{"formula": "substitutional Sb on the Si site at the ZrSi(001)/Si(111) interface", "case": "1.95 x 10^14 cm^-2", "xc": "HSE06", "remark": "the contact is strongly strained; an idealized interface; the same calculation in r2SCAN failed its lab check", "interfacial segregation energy (Si bulk reference) [eV]": -1.04, "E(solute at interface) − E(solute in bulk ZrSi) [eV]": -1.46, "dopant energy difference (ZrSi interior minus Si interior) [eV]": 0.42}
{"formula": "a-Sc₀.₈Si₀.₂O₁.₆ deposited on GaN", "xc": "r2SCAN with hybrid band edges", "remark": "a learned potential made the glass; this method failed a lab check: barrier for electrons", "conduction band discontinuity (barrier for electrons) [eV]": 2.27}
{"formula": "Bi₂Te₃(0001)/Au₂O₃(010) interface", "xc": "r2SCAN+rVV10", "interfacial work of separation [J/m²]": 0.91, "shortest interatomic distance across the interface [Å]": 2.23, "interfacial dipole [eV]": -1.61}
{"formula": "Fd-3m ZnCr2O4(100) on I4/m Ba2CaWO6(001)", "xc": "r2SCAN+rVV10 with HSE06 band edges", "Ev(ZnCr₂O₄) - Ev(Ba₂CaWO₆) [eV]": -0.13, "Ec(ZnCr₂O₄) - Ec(Ba₂CaWO₆) [eV]": -0.12}
{"formula": "monolayer ZrSe3 on Sn(100)", "xc": "r2SCAN+rVV10 with HSE06 band edges", "remark": "the sheet didn't stay whole; this method failed a lab check: a barrier's change between two contacts, against spectra", "n-type Schottky barrier [eV]": 0.528, "p-type Schottky barrier [eV]": 0.696}
{"formula": "bilayer with Mo₀.₅W₀.₅Se₂ on top of MgAl₂Se₄", "xc": "r2SCAN+rVV10", "interlayer adhesion energy [meV/Å²]": 14.25, "interlayer separation [Å]": 3.509, "interfacial dipole [eV]": 0.097}
{"formula": "Mg substituting for Ga or In at the TiN(001)/In₀.₅Ga₀.₅As(001) interface", "case": "0.72 x 10^14 cm^-2", "xc": "r²SCAN", "remark": "an idealized interface; this method failed its lab check on Si and Ge", "E(solute at interface) − E(solute in bulk In₀.₅Ga₀.₅As) [eV]": -0.49}
{"formula": "O-terminated diamond(111)–Yb interface", "xc": "r2SCAN with HSE06 band edges", "remark": "this method failed its lab check", "n-type Schottky barrier [eV]": 4.16, "p-type Schottky barrier [eV]": 1.14}
{"formula": "Mo(110) deposited on Al-terminated Ti₂AlN(0001) (211 MAX type)", "xc": "r2SCAN+rVV10", "remark": "this method failed its lab check", "interfacial work of separation [J/m²]": 4.65, "work of adhesion Wad (at most 2γ_metal) [J/m²]": 4.65, "wetting angle [degrees]": 68}
{"formula": "Pt(111) deposited on LaInO₃(001) (orthorhombic perovskite type)", "xc": "r2SCAN+rVV10 with HSE06 band edges", "n-type Schottky barrier [eV]": 2.07}
{"formula": "ScSi on Si(001), with segregated W", "xc": "r2SCAN with HSE06 band edges", "remark": "this method failed its lab check", "n-type Schottky barrier [eV]": 0.24, "p-type Schottky barrier [eV]": 0.88}
{"formula": "a-TaO₁.₅₂N₀.₆₅ deposited on Si₃Ge", "xc": "dielectric-dependent PBE0", "remark": "a learned potential made the glass; this method failed its lab check", "computed band-gap energy of the gate insulator [eV]": 3.812}
{"formula": "TaRh3 on 6H-SiC(0001)", "xc": "r2SCAN with HSE06 band edges", "remark": "this method failed its lab check", "n-type Schottky barrier [eV]": 1.03, "p-type Schottky barrier [eV]": 1.88}
{"formula": "YNiSb(100)/CuAlTe₂(001) interface", "xc": "r2SCAN+rVV10", "shortest interatomic distance across the interface [Å]": 2.33, "interfacial dipole [eV]": -2.30}
{"formula": "C2/m HgCdO2(100) on R-3m Bi2Se3(0001)", "xc": "r2SCAN+rVV10 with HSE06 band edges", "Ev(HgCdO₂) - Ev(Bi₂Se₃) [eV]": -0.50}
{"formula": "Si(001)–Lu₅Si₃ interface, with segregated Mg", "xc": "r²SCAN", "interfacial energy γ [J/m²]": 0.84}